ωB97M-V//ωB97X-D3(BJ) predicts that the gas-phase dissociative ionization e⁻ + SrH → Sr + H⁺ + 2 e⁻ (remark: not checked against measurements) has a thermodynamic threshold (T = 0 K) of 15.10 eV.